Simulation summary

[DFT-PBEsol] La₆RhSn₂ (space group P6̄2m, #189), (101̄0) surface, film 14.7 angstroms in thickness: surface energy per unit area = 0.95 J m-2
[WC] TiNbGe (space group P4/nmm), (101) surface, 9.7 Å film (remark: doubtful: it includes the strain energy of another functional's geometry): surface energy per unit area = 2.68 J m-2